compound  symmetry  theory  remark  mixing enthalpy with respect to Pmn21 TiVCo<sub>2</sub>Si<sub>2</sub> and Pmn21 ZrVCo<sub>2</sub>Si<sub>2</sub> [meV/atom]
ordered Zr<sub>0.5</sub>Ti<sub>0.5</sub>VCo<sub>2</sub>Si<sub>2</sub>  Pm  LDA  doubtful: it includes the strain energy of another functional's geometry  2.878